Computed values

Compound & Space group & System & Theory & Remark & Surface energy [J/m²] \\
\hline
Ag8S8Sn3Te4W & Cm & (11-1)-oriented surface & r2SCAN+rVV10 & - & 0.4 \\
Ac3Rh2 & R-3c & (11-26)-oriented surface & r2SCAN & - & 0.8 \\
Si3Ti3V2 & P63/mcm & (10-12)-oriented surface & r2SCAN & - & 2.4 \\
Cr3C2 & Cmcm & (131) surface & r2SCAN & - & 2.3 \\
SiTaZr & Pnma & (102)-oriented surface & r2SCAN & - & 2.5 \\
Cu3IrMg2 & R-3m & (0001)-oriented surface & PBEsol & - & 1.6 \\
BaLaAlO4 & P212121 & (111) surface & r2SCAN & - & 1.1 \\
Ag2HgSnTe2S2 & P1 & (110) surface & r2SCAN+rVV10 & perhaps lowered by a distortion & 0.3 \\